Simulation summary

Formula	Space group	Method	Refractive index	Birefringence Δn	experimental value
TiO₂	No. 10	r2SCAN, of the electrons alone, at long wavelengths	2.565	0.340	TiO2 (phase not stated): refractive index = 2.5 (powder); TiO2 (rutile, P42/mnm): size of the birefringence = 0.285
delafossite CuScO₂	No. 166	r2SCAN, of the electrons alone, at long wavelengths	2.344	0.189	-
BaCoIO₆	No. 149	r2SCAN, of the electrons alone, at long wavelengths	2.008	0.317	-
AlMoO₄	No. 12	LDA, of the electrons alone	2.567	0.679	-